First-principles data

Q: What does rev-vdW-DF2 give for CH3CC/Ru(0001)?
A: The shortest bond from adsorbate C to surface Ru is 1.97 Å, the longest C-C bond length within the adsorbate is 1.50 Å and the C-H bond length within the adsorbate is 1.10 Å.